formula & space group & case & functional & remark & result \\
\hline
SrSnP2O8 & C2/m & - & vdW-DF & - & mean electron mass 0.71 m_e \\
AlZn$_{2}$Au$_{4}$ & I4/mmm & - & revTPSS & doubtful: it includes the strain energy of another functional's geometry & energy of formation -0.19 eV/atom \\
In$_{2}$CuNi$_{2}$ & P-3m1 & (0001)-plane biaxial strain: +3% & DFT-PBEsol & - & volume 16.1 Å³/atom \\
K2CuC2O6 & Fdd2 & at 6 GPa & HLE16 & - & largest spin moment on one atom 0.472 μB \\
Ga$_{4}$Co$_{2}$Sc & I4/mmm & under an applied pressure of 8 GPa & PET-OMat-S (machine-learned potential) & - & volume 13.7 Å³/atom \\
InAlS2 & I-42d & - & r²SCAN+rVV10 & - & mean electron mass 0.38 m_e \\
Al$_{3}$Co$_{4}$Ti & I4/mmm & under an applied pressure of 12 GPa & DFT-r2SCAN & - & volume 11.1 Å³/atom \\
SiO$_{2}$ & P6$_{2}$22 & +2.4% [0001] uniaxial strain, lateral dimensions fixed & DFT-PBEsol & - & energy relative to the unstrained cell 4.868 meV/atom; uniaxial stress, positive in tension 4.603 GPa \\